Within MACE-MPA-0 (machine-learned potential), SiCO4 in C2221 (-3.6% uniaxial strain along [001]) is found to have an energy relative to the unstrained cell of 3.790 meV/atom and a uniaxial stress, positive in tension of -3.212 GPa.
Pd2SeTe in P-6m2 (-1% biaxial strain in the (11-20) plane) was studied in PET-OMAD-S (machine-learned potential), where its energy relative to the unstrained cell equals 1.192 meV/atom and its mean in-plane stress, positive in tension equals -0.984 GPa.
Cs4ClBr3 in Cmmm (-1.5% biaxial strain in the (001) plane, other dimensions held) was studied in PET-MAD-S 1.6 (machine-learned potential), where its energy relative to the unstrained cell equals 2.169 meV/atom and its mean in-plane stress, positive in tension equals -0.613 GPa.
Within PET-MAD-S 1.6 (machine-learned potential), PtNi3GeSi3 in Pm (+4.5% biaxial strain in the (010) plane) is found to have an energy relative to the unstrained cell of 26.26 meV/atom and a mean in-plane stress, positive in tension of 6.945 GPa.
cristobalite-type boron arsenate (+1.5% biaxial strain in the (001) plane) was studied in PET-OMat-S (machine-learned potential), where its energy relative to the unstrained cell equals 1.132 meV/atom and its mean in-plane stress, positive in tension equals 1.010 GPa.
Within SevenNet-l3i5 (machine-learned potential), alpha-zinc phosphide in P42/nmc (-0.8% uniaxial strain along [100]) is found to have an energy relative to the unstrained cell of 0.299 meV/atom and a uniaxial stress, positive in tension of -0.638 GPa.
SrCaAl4Si4 in P2/m (-2% biaxial strain in the (001) plane) was studied in MACE-MPA-0 (machine-learned potential), where its energy relative to the unstrained cell equals 6.399 meV/atom and its mean in-plane stress, positive in tension equals -2.425 GPa.
Within GGA-PBE, Al2PSb in R3m (+0.5% biaxial strain in the (0001) plane) is found to have an energy relative to the unstrained cell of 0.456 meV/atom and a mean in-plane stress, positive in tension of 0.658 GPa.
Ge4SSe3 in Pm (-0.5% biaxial strain in the (001) plane) was studied in rev-vdW-DF2, where its energy relative to the unstrained cell equals 0.423 meV/atom and its mean in-plane stress, positive in tension equals -0.497 GPa.
Within GGA-PBEsol, PtNiSi2 in Pmc21 (-2.25% biaxial strain in the (001) plane) (remark: doubtful: it includes the strain energy of another functional's geometry) is found to have an energy relative to the unstrained cell of 1.336 meV/atom.
intermetallic Mn3Co3Sn2 in Amm2 (-3% biaxial strain in the (001) plane, other dimensions held) was studied in CHGNet 0.3.0 (machine-learned potential), where its energy relative to the unstrained cell equals 15.60 meV/atom and its mean in-plane stress, positive in tension equals -5.963 GPa.
Within GGA-PBE, rock-salt lanthanum antimonide in Fm-3m (+1% biaxial strain in the (001) plane) is found to have an energy relative to the unstrained cell of 2.820 meV/atom and a mean in-plane stress, positive in tension of 1.288 GPa.
Within MEAM (force field), intermetallic MnCo in P4/mmm (-3% biaxial strain in the (110) plane, other dimensions held) is found to have an energy relative to the unstrained cell of 26.19 meV/atom and a mean in-plane stress, positive in tension of -13.18 GPa.
Within PET-OMat-S (machine-learned potential), LaYRu6Si4 in Pmmm (-3% biaxial strain in the (010) plane, other dimensions held) is found to have an energy relative to the unstrained cell of 40.33 meV/atom and a mean in-plane stress, positive in tension of -14.12 GPa.
Within SevenNet-0 (machine-learned potential), calcium scandium vanadium oxide (Ca2ScVO6) in I4/m (-1% biaxial strain in the (001) plane) is found to have an energy relative to the unstrained cell of 1.762 meV/atom and a mean in-plane stress, positive in tension of -2.434 GPa.
AuTe2I in Pmma (-2.4% uniaxial strain along [010], other dimensions held) was studied in GGA-PBEsol, where its energy relative to the unstrained cell equals 5.351 meV/atom and its uniaxial stress, positive in tension equals -2.448 GPa.